Computed values

rhombohedral Pb$_{3}$GeSe$_{4}$ (R-3m, no. 166) by rVV10 → shear modulus (Hill average) 13.18 GPa, Young's modulus (Hill average) 33.99 GPa, highest zone-centre vibration of the computed cell 201.9 cm⁻¹, energy relative to the Pm order -4.970 meV/atom, Poisson's ratio (Hill average) 0.290
hexagonal Lu$_{2}$TeS (P6$_{3}$/mmc, no. 194) by PET-OMat-S (machine-learned potential) → energy of formation -1.55 eV/atom
monoclinic BaSrO$_{4}$ (C2/m, no. 12), at 12 GPa by HSE06 → calculated band gap 4.14 eV
orthorhombic PbMgSe$_{2}$ (Amm2, no. 38) by HSE06 → calculated band gap 1.08 eV
hexagonal Y$_{3}$CoAl$_{3}$Si$_{2}$ (P-62m, no. 189) by HSE06 → energy of formation -0.74 eV/atom
Ge3Si2C (P3m1), at 2 GPa by PBEsol → density of states within about 0.4 eV of the Fermi level 0.161 states/eV per atom
ilmenite-type CuVO$_{3}$ (R-3, no. 148) by EV93 → onset of strong absorption (10 per μm) 0.980 eV, reflectance at 589 nm 50.39 %, refractive index at 589 nm 2.552, extinction coefficient at 589 nm 2.821, refractive index at 193 nm 2.128, extinction coefficient at 193 nm 0.709
tetragonal La$_{2}$Co$_{4}$GeSb$_{3}$ (P-4m2, no. 115) by LDA (remark: doubtful: it includes the strain energy of another functional's geometry) → energy of formation -0.55 eV/atom
hexagonal InHF$_{2}$ (P6$_{3}$/mmc, no. 194) by HSE06 (remark: doubtful: two programs disagree under PBEsol) → Poisson's ratio (Hill average) 0.424, transverse speed of sound in a polycrystal 0.999 km/s, elastic Debye temperature 124.9 K
monoclinic Zn$_{2}$Al$_{2}$N$_{2}$SO (Pm, no. 6) by HSE06 → mean electron mass 0.27 m_e
RbNaMoF6 (P312) by r²SCAN → energy of formation -2.90 eV/atom
tetragonal NpRu$_{2}$Ge$_{2}$ (I4/mmm, no. 139) by r²SCAN → net moment 0.79 μB/atom
HgAl4P4Te (R3m) by PBEsol → energy of formation -0.41 eV/atom
Mn5Tl2Al (I4/mmm) by vdW-DF-cx (remark: not the ground state; doubtful: it includes the strain energy of another functional's geometry) → energy of formation 0.41 eV/atom
cubic Rb$_{2}$KNF$_{6}$ (Fm-3m, no. 225) by LDA → energy of formation -1.83 eV/atom
TaSe5 (Cmcm), -0.5% biaxial strain in the (100) plane by HSEsol → density of states within about 0.4 eV of the Fermi level 0.269 states/eV per atom
cubic La$_{2}$FeScSe$_{6}$ (Fm-3m, no. 225), at 1 GPa by MS2 → net moment 0.08 μB/atom
trigonal Ti$_{3}$S$_{3}$Se$_{2}$Te (P3m1, no. 156), on the lattice of Mo3S3Se2Te by rev-vdW-DF2 → density of states within about 0.2 eV of the Fermi level 0.787 states/eV per atom
CuPt-ordered Ga$_{2}$PAs by PBEsol+SOC → calculated smallest direct gap 0.894 eV; vs expt.: GaP0.5As0.5 (alloy, F-43m): smallest direct gap = 2.04 eV (polycrystal, 1e+17 carriers per cm³, 300 K, electroreflectance)
orthorhombic SiGe$_{2}$ (C222$_{1}$, no. 20) by GFN1-xTB (tight binding) → shear modulus (Hill average) 38.38 GPa, Young's modulus (Hill average) 94.76 GPa, Poisson's ratio (Hill average) 0.234, Vickers hardness (empirical estimate) 5.795 GPa, longitudinal speed of sound in a polycrystal 4.993 km/s, transverse speed of sound in a polycrystal 2.941 km/s
trigonal TiPt$_{2}$SSe$_{5}$ (P3m1, no. 156) by r2SCAN+rVV10 → lattice constant a 3.643 Å, lattice constant c 16.84 Å, density 7.423 g/cm³, mean distance to the nearest neighbour 2.505 Å
orthorhombic Tl$_{2}$MgFCl$_{3}$ (Immm, no. 71) by CHGNet 0.3.0 (machine-learned potential) (remark: without LO-TO splitting) → top optical phonon 437 cm-1
hexagonal CuFeO$_{2}$ (P6$_{3}$/mmc, no. 194), spins up-up-down-down by LDA (VWN) → calculated band gap 0.00 eV; vs expt.: CuFeO2 (R-3m): band gap = 1.5 eV (p-type)
monoclinic Hf$_{2}$TaWNi$_{2}$Si$_{6}$ (Cm, no. 8) by PBEsol → volume 14.7 Å³/atom
tetragonal V$_{5}$CrFe$_{4}$ (P4/mmm, no. 123) by rVV10 → elastic constant C13 169.0 GPa, elastic constant C33 304.2 GPa, elastic constant C44 76.52 GPa, largest spin moment on one atom 1.049 μB, magnetocrystalline anisotropy (positive for an easy axis) -0.001 meV/atom, magnetocrystalline anisotropy per volume (positive for an easy axis) -0.007 MJ/m³
ZnAl$_{2}$O$_{4}$ spinel by LAK → mean electron mass 0.38 m_e
rhombohedral CdHfF$_{6}$ (R-3, no. 148), at 6 GPa by mBEEF → calculated band gap 6.66 eV
monoclinic Y$_{3}$PS$_{2}$ (C2/m, no. 12), C2/m order by LDA → density of states within about 0.4 eV of the Fermi level 0.371 states/eV per atom
rhombohedral Cu$_{2}$Cr$_{3}$TaS$_{8}$ (R-3m, no. 166) by PBEsol (remark: not the ground state) → transverse speed of sound in a polycrystal 2.787 km/s, elastic Debye temperature 363.4 K
hexagonal Cs$_{5}$KBi$_{2}$ (P-6m2, no. 187) by SevenNet-0 (machine-learned potential) (remark: without LO-TO splitting) → top optical phonon 89 cm-1
Ta2O5 (Pnma) by PBEsol (remark: doubtful: two programs disagree under PBEsol) → refractive index at 589 nm 2.263, refractive index at 193 nm 1.982, extinction coefficient at 193 nm 1.081; vs expt.: Ta2O5 (phase not stated): refractive index = 2.24 (single crystal, at 514.5 nm)
orthorhombic Ta$_{2}$MoGe$_{2}$Si$_{4}$ (C222, no. 21) by PET-OMat-S (machine-learned potential) → volume 14.9 Å³/atom